r2SCAN+D3(BJ) predicts that 1T-Se2Ta has a heat of formation of -0.9 eV/atom.
HSE06 gives Co2Fe5Pt (space group R3m) a heat of formation of -0.3 eV/atom.
r²SCAN predicts that Zr6GaSi (space group P-6m2) has a heat of formation of -0.4 eV/atom.
r²SCAN gives Mg8SSe7 (space group P3m1) a heat of formation of -1.5 eV/atom.
PET-MAD-S 1.6 (machine-learned potential) gives Cd2Hg2KP3 (space group R-3m) a heat of formation of -0.2 eV/atom.
MACE-MPA-0 (machine-learned potential) predicts that FeV2W (space group Fm-3m) has a heat of formation of -0.1 eV/atom.
PET-OMat-S (machine-learned potential) predicts that L12 Co3Pt has a heat of formation of -0.1 eV/atom.
PET-OMAD-S (machine-learned potential) predicts that Cs2Na2Mg4Sb3As (space group I4mm) has a heat of formation of -0.6 eV/atom.
GAM predicts that Co2LaP (space group Cmmm) (in the ferromagnetic phase) (remark: doubtful: it includes the strain energy of another functional's geometry) has a heat of formation of -0.3 eV/atom.
TM predicts that H6IrLa (space group R-3m) has a heat of formation of -0.5 eV/atom.
r²SCAN predicts that YbAg2P2 (space group P-3m1) has a heat of formation of -0.5 eV/atom.
r²SCAN gives AlCaIrTi (space group P4_222) a heat of formation of -0.4 eV/atom.